formula	system	theory	remark	result
(NH2 + H)/Si(100)-(2×1) with one pair on every dimer and all pairs oriented alike along the row	band of the antisymmetric N-H stretch of NH2 bonded to Si (4 modes per cell) at the reacting site before the step N-H* + MoO2Cl2 → N-MoO2Cl* + HCl, 1.2 nm² cell	rev-vdW-DF2	not checked against measurements	infrared intensity (per cell, field normal to the surface) 3.5 km/mol
Ge(100)(2×1) with 0.5 ML OH and 0.5 ML H paired on each dimer, with OH confined to one side of the row	Cl atom (in Cl3Zr; bonded to Zr; one of 3 alike) of reacted ZrCl4 (split into Cl3HOZr (with OH from the slab, on O) and Cl (on Ge)), coverage 0.78 per nm²	PBEsol ΔSCF on r2SCAN+rVV10 geometries	not checked against measurements; other products may be lower	core-level Cl 2p3/2 binding-energy shift (relative to Cl bonded to Zr in gaseous ZrCl4) -2.45 eV
(V_O + N) complex near the interface of La-doped HfO2/SiO2 on Si(001)	0.2 Å into the amorphous HfO2 from interface 2, the first interface of SiO2 with HfO2	HSE06	one site in one model	net spin moment (charge state +1) 0.00 μB; length of the N atom's shortest bond, to O (charge state +1) 1.629 Å; intrinsic atomic orbital (IAO) charge of the N atom (charge state +1) -0.61 e
gaseous Ir(NH2NH)Cl2	-	ωB97M-V//ωB97X-D3(BJ)	strong spin-orbit coupling is left out	energy of the triplet relative to the singlet 28.4 kJ/mol